First-principles data

Compound  Symmetry  Theory  Colour CIELAB (L*)  Colour CIELAB (a*)  Colour CIELAB (b*)  Colour CIELAB (C*)
AlZnCoZr  F-43m, cubic  DFT (r2SCAN)  76  0.00  2  2
Y4ZrSb5  I4/m  r2SCAN+rVV10  71  -1  1  2
In4ScSrO8  R3m, rhombohedral  DFT (r2SCAN)  31  -4  -14  14
Hf5Zn4Al  P4/mmm  DFT (r2SCAN)  80  -1  0.00  1
Zn3YRb2F12  R-3m, rhombohedral  DFT (r2SCAN)  15  3  2  3
IrTi8Si2  C2/m, monoclinic  DFT (r2SCAN)  78  0.00  3  3
Ba4Sn2F  I4/mmm  DFT (r2SCAN)  65  2  5  5
Hf4C2BiSb  P-6m2, hexagonal  DFT (r2SCAN)  77  0.00  8  8
Al2In2Ba3  C2/m, monoclinic  DFT (r2SCAN)  72  2  -3  4
Ag2RuSc2  I4/mmm, tetragonal  DFT (r2SCAN)  74  3  0.00  3
Ga2Pt4Ba  P4_2/mnm, tetragonal  DFT (r2SCAN)  79  3  1  3
Ni5Sr2B4  C2/m, monoclinic  DFT (r2SCAN)  77  3  6  6
Zr4Ge2CN  P-3m1, trigonal  DFT (r2SCAN)  76  -1  -2  3
Pd2Ni3Se8  C2/m, monoclinic  DFT (r2SCAN)  80  -2  1  2
Mn4WNb  F-43m, cubic  DFT (r2SCAN)  80  0.00  2  2
Zn6Ag5Pd  Immm, orthorhombic  DFT (r2SCAN)  92  1  35  35
RuRh3  P4/mmm  DFT (r2SCAN)  92  -1  3  3
PuB2H8  R-3m, rhombohedral  DFT (r2SCAN)  37  7  3  7
Sc4NiB14  P4/mnc  DFT (r2SCAN)  73  1  7  7
NiP2  Pnnm, orthorhombic  DFT (r2SCAN)  79  2  -1  2
SrCu3Si  P4/nmm  DFT (r2SCAN)  82  -2  6  7
Pt5As  C2/m, monoclinic  DFT (r2SCAN)  82  1  4  4
Al4Au3PdCa2  P-4m2, tetragonal  DFT (r2SCAN)  84  3  0.00  3
NiDyGe  Pnma, orthorhombic  DFT (r2SCAN)  72  2  3  4
La2ScRh4Sn3  P-4m2  DFT (r2SCAN)  75  -1  -1  1
FeSn2  Fm-3m  DFT (r2SCAN)  81  -1  -4  4
TaNb6Zn  Amm2  DFT (r2SCAN)  84  0.00  6  6
TaNbVRu  P4mm  DFT (r2SCAN)  78  3  0.00  3
ScCu2Rb2S4  C2/m, monoclinic  DFT (r2SCAN)  49  3  -7  8
Sc2RhGa  Fm-3m  DFT (r2SCAN)  60  10  -14  18
NiHoGe3  Cmmm, orthorhombic  DFT (r2SCAN)  79  0.00  4  4
Rh2Zn3Sn2  P63/mmc  DFT (r2SCAN)  73  -1  -1  2